Relaxed structures from a DFT study of B on Ge's site next to a vacancy of Si in SiGe (F-43m); an ordered alloy

They can include metastable forms, forms that only their symmetry keeps from distorting, and reference structures, such as a clean host or a free molecule. Many lattices were held, and may come from another functional. Learned potentials proposed many of the starting structures, and made any amorphous part.

A supercell with the defect (1 B, 31 Ge and 31 Si atoms, charge -1, net moment 2 μB), relaxed in r2SCAN:
63
Lattice="-0.0001 0 -11.0936 11.0935 0 0.0001 0 -11.0935 0" pbc="T T T"
Ge 8.341 -8.301 -11.076
Ge 0.008 -5.554 -11.06
Ge 2.754 -2.795 -11.075
Ge 8.318 -2.771 -11.075
Si 1.373 -9.679 -9.69
Si 6.945 -9.706 -9.712
Si 4.131 -6.919 -9.688
Si 6.959 -4.179 -9.673
Si 4.159 -1.398 -9.712
Si 9.725 -1.413 -9.673
Si 9.765 -6.969 -9.643
Si 1.422 -4.219 -9.642
Ge 8.338 -11.083 -8.315
Ge 5.548 -8.317 -8.339
Ge 8.383 -5.555 -8.259
Ge 0.008 -2.835 -8.259
Ge 5.536 -2.792 -8.315
Ge 2.771 -0.001 -8.338
Ge 0.154 -8.22 -8.195
Ge 2.671 -5.702 -8.191
Si 4.146 -9.691 -6.956
Si 9.749 -9.657 -6.95
Si 6.929 -6.93 -6.938
Si 4.11 -4.202 -6.95
Si 1.383 -1.382 -6.938
Si 6.936 -1.39 -6.932
Si 9.822 -4.274 -6.751
Ge 5.539 -11.086 -5.555
Ge 2.724 -8.269 -5.649
Ge 8.368 -8.263 -5.556
Ge 2.716 -2.821 -5.556
Ge 11.086 -11.082 -5.55
Ge 5.536 -5.539 -5.55
Ge 8.328 -2.781 -5.533
B 10.789 -5.243 -5.24
Si 9.824 -6.763 -4.291
Si 1.218 -4.278 -4.293
Si 1.382 -9.66 -4.202
Si 6.947 -9.672 -4.177
Si 4.115 -6.928 -4.201
Si 6.923 -4.153 -4.152
Si 4.126 -1.399 -4.177
Si 9.701 -1.376 -4.153
Ge 2.756 -11.075 -2.797
Ge 8.311 -11.073 -2.772
Ge 5.529 -8.304 -2.797
Ge 11.085 -8.257 -2.822
Ge 2.711 -5.538 -2.821
Ge 8.336 -5.53 -2.78
Ge 5.526 -2.764 -2.772
Ge 11.077 -2.791 -2.782
Si 4.158 -9.704 -1.404
Si 9.713 -9.674 -1.405
Si 1.384 -6.931 -1.385
Si 6.94 -6.942 -1.398
Si 4.127 -4.166 -1.405
Si 9.712 -4.165 -1.364
Si 1.396 -1.395 -1.399
Si 6.933 -1.386 -1.384
Ge 5.544 -11.09 -0.004
Ge 2.779 -8.325 -0.003
Ge 5.548 -5.545 0.001
Ge 11.091 -0.002 0

A supercell with the defect (1 B, 31 Ge and 31 Si atoms, charge -1, net moment 2 μB), relaxed in HSE06:
63
Lattice="-0.0001 0 -11.0936 11.0935 0 0.0001 0 -11.0935 0" pbc="T T T"
Ge 8.343 -8.302 -11.076
Ge 0.007 -5.553 -11.061
Ge 5.547 -5.545 -11.092
Ge 2.755 -2.796 -11.075
Ge 8.318 -2.771 -11.075
Si 1.375 -9.68 -9.691
Si 6.945 -9.706 -9.713
Si 4.132 -6.921 -9.689
Si 6.959 -4.178 -9.674
Si 4.159 -1.399 -9.713
Si 9.725 -1.412 -9.674
Si 9.765 -6.967 -9.644
Si 1.421 -4.219 -9.643
Ge 8.34 -11.082 -8.315
Ge 5.549 -8.319 -8.338
Ge 8.383 -5.555 -8.258
Ge 0.009 -2.836 -8.259
Ge 5.535 -2.794 -8.315
Ge 2.772 -0.002 -8.338
Ge 0.162 -8.216 -8.193
Ge 2.668 -5.71 -8.189
Si 4.146 -9.693 -6.956
Si 9.752 -9.655 -6.95
Si 6.928 -6.93 -6.938
Si 4.109 -4.205 -6.95
Si 1.383 -1.381 -6.938
Si 6.936 -1.39 -6.933
Si 9.817 -4.27 -6.753
Ge 2.721 -8.266 -5.655
Ge 5.54 -11.086 -5.555
Ge 8.369 -8.262 -5.557
Ge 2.716 -2.822 -5.556
Ge 11.087 -11.082 -5.549
Ge 5.536 -5.54 -5.548
Ge 8.327 -2.78 -5.532
B 10.782 -5.236 -5.235
Si 9.819 -6.764 -4.288
Si 1.219 -4.274 -4.29
Si 1.384 -9.66 -4.202
Si 6.947 -9.672 -4.178
Si 4.115 -6.93 -4.202
Si 6.922 -4.152 -4.153
Si 4.125 -1.4 -4.177
Si 9.7 -1.375 -4.154
Ge 2.758 -11.077 -2.797
Ge 8.311 -11.073 -2.771
Ge 5.53 -8.305 -2.797
Ge 11.086 -8.257 -2.822
Ge 2.711 -5.539 -2.822
Ge 8.335 -5.529 -2.779
Ge 5.526 -2.765 -2.771
Ge 11.076 -2.79 -2.781
Si 4.159 -9.705 -1.404
Si 9.713 -9.673 -1.406
Si 1.383 -6.93 -1.384
Si 6.94 -6.942 -1.398
Si 4.127 -4.166 -1.406
Si 9.711 -4.164 -1.364
Si 1.396 -1.395 -1.399
Si 6.932 -1.385 -1.385
Ge 5.545 -11.091 -0.003
Ge 2.78 -8.326 -0.003
Ge 11.092 -0.002 0

A supercell with the defect (1 B, 31 Ge and 31 Si atoms, charge -1, net moment 2 μB), relaxed in PBEsol:
63
Lattice="-0.0001 0 -11.0936 11.0935 0 0.0001 0 -11.0935 0" pbc="T T T"
Ge 8.349 -8.3 -11.074
Ge 5.549 -5.544 -11.092
Ge 2.751 -2.805 -11.071
Ge 8.32 -2.774 -11.074
Ge 0.016 -5.564 -11.039
Si 1.38 -9.688 -9.686
Si 6.951 -9.712 -9.717
Si 4.142 -6.931 -9.686
Si 6.969 -4.189 -9.668
Si 4.164 -1.404 -9.717
Si 9.736 -1.423 -9.668
Si 9.786 -6.989 -9.619
Si 1.439 -4.242 -9.614
Ge 8.339 -11.09 -8.319
Ge 5.554 -8.33 -8.337
Ge 8.393 -5.562 -8.25
Ge 5.543 -2.793 -8.32
Ge 2.783 -0.006 -8.337
Ge 0.015 -2.846 -8.249
Ge 0.193 -8.236 -8.148
Ge 2.69 -5.748 -8.14
Si 4.116 -9.661 -6.946
Si 9.745 -9.67 -6.942
Si 6.929 -6.933 -6.937
Si 4.124 -4.198 -6.94
Si 1.386 -1.38 -6.936
Si 6.931 -1.384 -6.925
Si 9.829 -4.283 -6.74
Ge 2.6 -8.135 -5.82
Ge 5.524 -11.072 -5.561
Ge 8.369 -8.263 -5.551
Ge 2.717 -2.821 -5.552
Ge 11.091 -11.082 -5.54
Ge 5.539 -5.542 -5.542
Ge 8.328 -2.78 -5.532
B 10.789 -5.242 -5.234
Si 1.394 -9.609 -4.253
Si 9.827 -6.759 -4.293
Si 1.214 -4.28 -4.293
Si 6.939 -9.669 -4.177
Si 4.069 -6.935 -4.249
Si 4.123 -1.392 -4.177
Si 6.928 -4.156 -4.145
Si 9.703 -1.38 -4.146
Ge 8.308 -11.071 -2.773
Ge 2.743 -11.05 -2.823
Ge 5.503 -8.29 -2.822
Ge 11.089 -8.254 -2.829
Ge 2.708 -5.54 -2.828
Ge 8.34 -5.533 -2.772
Ge 5.523 -2.762 -2.772
Ge 11.079 -2.793 -2.772
Si 4.155 -9.702 -1.415
Si 9.719 -9.673 -1.41
Si 1.384 -6.93 -1.382
Si 6.932 -6.949 -1.405
Si 4.126 -4.172 -1.408
Si 9.722 -4.175 -1.35
Si 1.403 -1.386 -1.404
Si 6.935 -1.389 -1.383
Ge 5.541 -11.089 -0.012
Ge 2.781 -8.329 -0.003
Ge 11.089 -0.004 0

A supercell with the defect (1 B, 31 Ge and 31 Si atoms, charge -1, net moment 2 μB), relaxed in RPBE:
63
Lattice="-0.0001 0 -11.0936 11.0935 0 0.0001 0 -11.0935 0" pbc="T T T"
Ge 8.353 -8.301 -11.071
Ge 5.546 -5.543 -11.09
Ge 2.752 -2.808 -11.069
Ge 8.32 -2.774 -11.075
Ge 11.089 -0.001 -11.092
Ge 0.017 -5.564 -11.04
Si 1.378 -9.683 -9.681
Si 6.951 -9.712 -9.716
Si 4.136 -6.926 -9.681
Si 6.97 -4.189 -9.668
Si 4.164 -1.403 -9.716
Si 9.735 -1.423 -9.668
Si 9.79 -6.988 -9.615
Si 1.44 -4.246 -9.611
Ge 8.342 -11.088 -8.319
Ge 5.553 -8.329 -8.338
Ge 8.394 -5.561 -8.251
Ge 0.015 -2.847 -8.25
Ge 5.54 -2.795 -8.319
Ge 2.782 -0.006 -8.337
Ge 0.205 -8.22 -8.132
Ge 2.673 -5.759 -8.125
Si 4.111 -9.656 -6.947
Si 9.749 -9.666 -6.942
Si 6.929 -6.933 -6.937
Si 4.12 -4.201 -6.941
Si 1.386 -1.381 -6.937
Si 6.929 -1.383 -6.926
Si 9.832 -4.285 -6.742
Ge 2.586 -8.126 -5.828
Ge 5.521 -11.067 -5.561
Ge 8.371 -8.262 -5.551
Ge 2.716 -2.822 -5.552
Ge 11.091 -11.083 -5.541
Ge 5.538 -5.543 -5.542
Ge 8.328 -2.781 -5.535
B 10.795 -5.248 -5.242
Si 1.395 -9.609 -4.255
Si 4.067 -6.939 -4.252
Si 9.832 -6.759 -4.297
Si 1.215 -4.286 -4.298
Si 6.94 -9.668 -4.178
Si 4.123 -1.393 -4.177
Si 6.928 -4.156 -4.146
Si 9.704 -1.38 -4.146
Ge 8.308 -11.071 -2.774
Ge 2.744 -11.05 -2.823
Ge 5.503 -8.291 -2.822
Ge 11.09 -8.255 -2.831
Ge 2.709 -5.542 -2.83
Ge 8.341 -5.536 -2.774
Ge 5.523 -2.762 -2.773
Ge 11.082 -2.795 -2.775
Si 4.157 -9.703 -1.414
Si 9.72 -9.673 -1.411
Si 1.385 -6.932 -1.382
Si 6.933 -6.95 -1.402
Si 4.126 -4.173 -1.409
Si 9.722 -4.175 -1.352
Si 1.403 -1.387 -1.402
Si 6.936 -1.389 -1.384
Ge 5.543 -11.09 -0.011
Ge 2.782 -8.329 -0.001
